DFT results

bare ($\bar{1}$11) surface of monoclinic HfO$_2$, surface Hf atom (bonded to 6 O, and to C of the adsorbate; 1.3 Å below the adsorbate-free surface's top heavy atom) beside intact adsorbed hexafluorobutadiene, surface coverage 0.76 nm⁻²; r2SCAN ΔSCF on r2SCAN+rVV10 geometries (remark: its lab check passed, but had no case like this; its calibration, in a metal, may not carry over; at best metastable, as a reacted form is lower; less sure for a transition metal in a compound); BE(Hf 4f7/2) relative to E$_{vac}$ of the surface prior to adsorption (single-line experimental calibration) 21.24 eV